We ran transition-state theory on ωB97M-V//PBE0-D3(BJ) on the gas-phase reaction TiCl3(OtBu) → TiCl3(OH) + Me2C=CH2 (remark: not checked against measurements) and found that its log10 of the high-pressure rate constant in s⁻¹ (300 °C) is -0.3 and its log10 of the high-pressure rate constant in s⁻¹ (400 °C) is 1.8.